Computed values

| formula | symmetry | system | functional | remark | work function [eV] | lab value |
|---|---|---|---|---|---|---|
| CuSe | P4/nmm | sheet, 2 layers | PBE+D3(BJ) | - | 5.48 | - |
| NiAs-type CrTe | P63/mmc | (10-10) surface, 7.1 Å film | PBEsol | - | 4.51 | - |
| Nb2CN | P3m1 | (11-20) surface, 9.8 Å film | PW91 | - | 3.85 | - |
| Pt2Si3 | P63/mmc | (0001) surface, 18.2 Å film | LDA | - | 4.56 | - |
| TiNiGe2 | Pmn21 | (100) surface, 9.8 Å film | PBE | - | 4.26 | - |
| Ag1 Co1 | R-3m | (11-20) surface plane, 4.1 Å thick layer | PBE | - | 4.35 | - |
| WMoGeSi3 | Amm2 | (010) surface, 4.6 Å film | r²SCAN | - | 4.32 | - |
| Cu1 O2 Sn1 | P4mm | 2D sheet, 3-layer-thick film | LDA | doubtful | 5.48 | - |
| calcium disilicide | - | film, in (11-20) orientation,, about 8 Å thick, with barium in place of the outermost calcium | r²SCAN | - | 2.86 | - |
| CaAg | Cmcm | (001) surface, 4.7 Å film | PBE | - | 3.19 | - |
| N2 Nb1 Ta1 | Imm2 | (1 0 0) surface plane, 8.9 Å thick layer | PBE | - | 4.26 | - |
| PtPb4 | P4/nbm | (101) surface, 8.9 Å film | PBEsol | - | 3.87 | - |
| Bi1 In2 | P-6m2 | (11-20) surface plane, 5.4 Å thick layer | PBEsol | - | 4.02 | - |
| Mo1 W3 | Immm | (0 1 0) surface plane, 4.5 Å thick layer | PBEsol | - | 4.65 | - |
| Al2 Ga1 In1 Se3 Te1 | - | Pb on the Al site (Pb<sub>Al</sub>) (next to 1 Ga and 3 Se) in a sheet, site fraction 1/8 | PBEsol+D3(BJ) | doubtful | 4.75 | - |
| Cu3 Fe1 | P4/mmm | (1 1 0) surface plane, 3.6 Å thick layer | LDA | - | 4.51 | - |
| Si4 Ta1 Ti1 | Amm2 | (0 1 0) surface plane, 7.1 Å thick layer | PBEsol | - | 4.71 | - |
| rock-salt GeC | Fm-3m | (001) surface, 6.5 Å film | LDA | - | 5.03 | - |
| Fe1 Ni2 Pt1 | Pmmm | (1 1 0) surface plane, 8.4 Å thick layer | LDA | - | 5.51 | - |
| Fe2 Ni3 | - | film, in (001) orientation,, parent-cubic {110} orientation, thickness of about 13 Å, with replacement of the outermost nickel by platinum | r²SCAN | - | 4.84 | - |
| O1-cobalt dioxide | P-3m1 | 2D sheet, 1 layer thick | PBE+D3(BJ) | - | 7.64 | - |
| rocksalt zirconium nitride | - | (0 0 1) surface plane, 13.7 Å thick layer | r2SCAN+rVV10 | - | 2.22 | ZrN (Fm-3m): work function 3.9 eV |
| gallium selenide | - | Si on the Ga site (Si<sub>Ga</sub>) in a sheet, site fraction 1/18 | LDA | doubtful | 3.80 | - |
| stumpflite (PtSb) | - | (11-20) surface plane, 4.2 Å thick layer | PBE | - | 4.05 | - |